Crystal & Case & Functional & Remark & Quadrupole coupling C_Q of ¹⁷O [MHz] & Field-gradient asymmetry η \\
\hline
underdense amorphous InGaZnO$_{4}$ of density 4.75 g/cm³ & O atom (of a hydroxyl; neighbours Ga at 1.97 Å (which has 4 O), In at 2.14 Å (5 O), Zn at 2.47 Å (4 O); H at 0.981 Å; 0.98 Å from the defect) at interstitial H (charge +1; as a hydroxyl; nearest metals Ga at 2.4 Å, In at 2.7 Å, Zn at 2.9 Å, In at 2.9 Å and Zn at 3.2 Å) & HSE06 on r2SCAN geometries & such values missed their lab check; a learned potential made the glass; the sign means little, as η is near 1 & 6.61 & 0.78 \\